Simulation summary

formula & system & functional & remark & result \\
\hline
bare Cu(111) & (cyclopentadienyl)tris(dimethylamido)hafnium adsorbed on a full inhibitor layer of pyridine (bound by pyridine → C5H4N* + ½ H2; 4.7 per nm²), less one molecule per cell,, 1.48 nm² cell & optB88-vdW//r²SCAN+rVV10 & not checked against measurements & molecular adsorption energy (negative if bound) -1.11 eV \\
adsorbate-free Ru(0001) & surface Ru atom (bonded to 9 Ru, and to N of the adsorbate; 0.1 Å above the adsorbate-free surface's top heavy atom) beside reacted SiH2(NHtBu)2 (split into C8H21N2Si (on Ru) and H (on Ru)), coverage 0.63 × 10¹⁴ cm⁻² & r²SCAN+rVV10 & other products may be lower & shortest bond length Ru-Ru 2.61 Å; longest bond length Ru-Ru 2.78 Å; bond length Ru-N (to the adsorbate) 2.25 Å \\
hydrolysis of the Ge–Sn bond in the GeSn cluster model GeH$_{2}$(OH)-SnH$_{3}$ by H2O in aqueous solution & microsolvated by 3 additional waters, in pure water, direct adduct-free channel & r²SCAN-D4/SMD//B3LYP-D4 & this method missed its lab check & Gibbs energy barrier at 25 °C (largest rise from the reactants or any minimum reached first) 108.8 kJ/mol; log10 of the Eyring rate per bond in s⁻¹ (25 °C, in pure water) -6.3 \\
low-density a-InGaZnO$_{4}$ (ρ = 4.75 g/cm³) & O atom (bonded to 1 In and 3 Zn; 3.75 Å from the defect) at interstitial H (charge +1; as a hydroxyl; nearest metals Zn at 2.4 Å, Zn at 2.4 Å, Ga at 2.7 Å, In at 2.9 Å and Zn at 3.4 Å) & r2SCAN & not checked against measurements; a learned potential made the glass; without the cell's charged background, about 0.2 eV higher per unit of positive charge; with the core hole its sign may differ & initial-state O 1s binding-energy shift (relative to its element's mean in the defect-free film) 0.17 eV; initial-state O 1s binding-energy shift (relative to the same atom without the defect) 0.14 eV \\
HfO$_{2}$ in the polar orthorhombic phase (space group Pca2_1, No. 29) with uncompensated V_O on 3.12% of O sites & (111) film at -2% biaxial strain, Hf32O62 cell, uniform polarization reversal with oxygen crossing the cation planes, through Pbcm & r²SCAN+rVV10 & not checked against measurements & switching barrier 130.8 meV per formula unit; energy of the reversed state relative to the start, with the dopants left in place 0.0 meV per formula unit; spontaneous polarization (half the charge switched along c) 64.6 μC/cm²; spontaneous polarization (normal to the film) 38.6 μC/cm² \\
an isolated pair of neutral K and Tc atoms & lowest electronic state found, relative to the separate atoms & scalar-relativistic Hartree-Fock & not checked against measurements & interaction energy (0.25 Å apart) 8698.4 eV; interaction energy (0.3 Å apart) 5773.1 eV; interaction energy (0.35 Å apart) 3996.3 eV; interaction energy (0.4 Å apart) 2768.3 eV; interaction energy (0.45 Å apart) 1985.5 eV; interaction energy (0.5 Å apart) 1466.5 eV \\
otherwise H-covered Si(110) & band of the Si-H stretch of SiH bonded to three Si (4 modes per cell) at the reacting site after the step SiHCl3(g) → SiCl3* + H* (at two bonded surface atoms (bare Si and bare Si)), 1.3 nm² cell & PBEsol & not checked against measurements; the product may have lower forms; rough, from few k-points & infrared intensity (per cell, summed over both in-plane directions) 230 km/mol \\
the gas-phase reaction IrCl(PF3)2 + H2 → IrH(PF3)2 + HCl & - & ωB97M-V//PBE0-D3(BJ) & not checked against measurements; the saddle lies below the separated products; oxidative addition wasn't searched & activation enthalpy at 298 K (one step, from separated reactants) 26.9 kJ/mol; Gibbs energy of activation at 298 K and 1 bar (one step, from separated reactants) 59 kJ/mol; Gibbs energy of activation at 500 K and 1 bar (one step, from separated reactants) 81 kJ/mol; Gibbs energy of activation at 700 K and 1 bar (one step, from separated reactants) 103 kJ/mol \\
oxygen vacancy in 1:2:1 amorphous In-Ga-Zn oxide (In:Ga:Zn cation ratio) & averaged over samples & HISS + transition-state theory with r²SCAN prefactors & a learned potential made the glass; not checked against measurements & log10 of the defect's diffusivity in cm²/s (charge +2, at 100 °C) -23.9; log10 of the defect's diffusivity in cm²/s (charge +2, at 200 °C) -19.1; log10 of the defect's diffusivity in cm²/s (charge +2, at 300 °C) -16.0; log10 of the defect's diffusivity in cm²/s (charge +2, at 400 °C) -13.8 \\
MoNCl adsorbate on the mixed molybdenum/nitrogen termination of beta-Mo$_{2}$N(001) & - & RPBE//rev-vdW-DF2 & the same calculation in rev-vdW-DF2 missed its lab check & formation energy (against Mo(s), HCl(g), NH3(g) and H2(g)) -0.51 eV \\
an O vacancy near the interface of SiO2 on Si(001) & 0.6 Å into the amorphous SiO2 from interface 2, at a site bonded to 2 Si & HSE06 & one site in one model; one charge is only metastable; this method missed its lab check; includes rebonding & vertical level above valence band of Si (charge +1 to 0) 0.73 eV; relaxation energy after the vertical transition (charge +1 to 0) 2.34 eV; mass-weighted displacement ΔQ between the charge states (+1/0) 16.5 amu^½ Å \\
gaseous Hf(OMe)4(NCMe) & name: (acetonitrile)tetramethoxohafnium & ωB97X-D3(BJ) & - & largest O-Hf-O angle 117 degrees \\